We ran PBEsol on the band of the symmetric B-H stretch of BH2 bonded to Ge and Si (one mode per cell) at the reacting site after the step BH3(g) → BH2* + H* (at the two atoms of one dimer (bare Si and bare Ge)) on otherwise H-covered Si(001)-2×1 (2.4 nm² cell) (remark: the product may have lower forms) and found that its average bond length for the stretching mode is 1.214 Å. We ran rev-vdW-DF2 on the band of the Si-O stretch of OH bonded to Hf and Si (mixed with the motion of the slab's own bonds; one mode per cell) at the reacting site after the step O-HfCl3* + NH3 → O-HfCl2(NH2)* + HCl (earlier: HfCl4 binds at O-H and loses Cl as HCl) on α-cristobalite SiO₂(101) surface with 4.9 single silanol groups per nm² (1.6 nm² supercell) (remark: the product may have lower forms) and found that its average bond length for the stretching mode is 1.684 Å.